Calculated properties

[r²SCAN] Ba-Hg-In compound BaHgIn [Imm2, no. 44]: atomic volume = 32.1 A^3/atom
[r²SCAN] zirconium titanate (ZrTiO4) [P2/c, no. 13]: atomic volume = 10.6 A^3/atom
[r²SCAN+rVV10] BaSn2OF4 [I4/mmm, no. 139]: atomic volume = 17.1 A^3/atom
[r²SCAN] HoTaO4 [P2/c]: atomic volume = 12.1 A^3/atom
[r²SCAN+rVV10] HfZrSiCl2 [P3m1]: net magnetic moment μ = 0.00 μB/atom
[r²SCAN] Cd2SnS4 [I-42m]: net magnetic moment μ = 0.00 μB/atom
[linear response in PBEsol] Zr3NbN4 [Pm-3m]: dimensionless e-ph coupling constant = 1.21
[r²SCAN] TbSiBO5 [P2_1/c, no. 14]: static relative permittivity = 9.0
[r²SCAN, of the electrons alone, at long wavelengths] TiGeO4 [Cmmm, no. 65]: refraction index = 2.319, linear birefringence = 0.268
[r²SCAN+rVV10] niobium dioxyfluoride (NbO2F) [P4/mmm, no. 123]: volumetric mass density = 3.96 g cm⁻³, E_coh per atom = 6.29 eV per atom [measured: NbO2F (Pm-3m): density = 4 g/cm³]
[r²SCAN] Al7Si2N9 [Pnma]: calculated minimum vertical gap between the valence and conduction bands = 3.50 eV
[r²SCAN, for the best-conducting or the mean polarisation] thallium yttrium telluride (TlY2Te6) [I4/mmm, no. 139]: ħω_p of the lowest plasmon (most conductive polarisation or polarisation average) = 15.71 eV